triclinic hilgardite (Ca2B5O9Cl·H2O) (space group P1, triclinic) by r2SCAN -> band center of the strongest IR absorption 941 cm⁻¹, intensity of the strongest IR band 2038 km/mol, IR intensity summed over all modes 16679 km/mol, highest LO frequency of the IR-active modes 3652 cm⁻¹